First-principles data

DFT-PBEsol run on MgHgZn2O4 (space group P3m1) finished: ΔE_f = -1.61 eV/atom
DFT-PBE run on TaMoO4 (space group P2_1/c) finished: ΔE_f = -2.10 eV/atom
DFT-PBE run on Sn4S5Se2Te (space group Cm) (remark: doubtful: it includes the strain energy of another functional's geometry) finished: ΔE_f = -0.31 eV/atom
PET-MAD-S 1.6+D3(BJ) (machine-learned potential) run on Al3PAs2 (space group Cc) finished: ΔE_f = -0.63 eV/atom
revPBE run on AuPbO2 (space group P6_3/mmc) (remark: doubtful: it includes the strain energy of another functional's geometry) finished: ΔE_f = -0.50 eV/atom
DFT-r2SCAN run on Pt2BeAg (space group Fm-3m) finished: ΔE_f = -0.09 eV/atom
PET-OMat-S (machine-learned potential) run on In2GaAl3N6 (space group Cm) finished: ΔE_f = -0.74 eV/atom
TPSS run on Nb2WTiO8 (space group Pm) (remark: doubtful: it includes the strain energy of another functional's geometry) finished: ΔE_f = -2.48 eV/atom
PET-MAD-S 1.6 (machine-learned potential) run on InBTeF4 (space group F-43m) finished: ΔE_f = -2.15 eV/atom
revTPSS run on CsSnClI2 (space group Pmmm) (remark: doubtful: it includes the strain energy of another functional's geometry) finished: ΔE_f = -1.18 eV/atom
SevenNet-0 (machine-learned potential) run on RhCoAl2 (space group Fm-3m) finished: ΔE_f = -0.86 eV/atom
DFT-PBE run on YNbO4 (space group P21) (remark: doubtful: it includes the strain energy of another functional's geometry) finished: ΔE_f = -3.06 eV/atom
SevenNet-0 (machine-learned potential) run on Hf2Co12P7 (space group P-6) finished: ΔE_f = -0.81 eV/atom
DFT-PBE run on CsBiNb2O7 (space group P4/mmm) (remark: doubtful: it includes the strain energy of another functional's geometry) finished: ΔE_f = -2.16 eV/atom
DFT-PBEsol run on In2ScAlO6 (space group P-6m2) finished: ΔE_f = -2.43 eV/atom
SevenNet-0 (machine-learned potential) run on Al4TaC4 (space group P-3m1) finished: ΔE_f = -0.24 eV/atom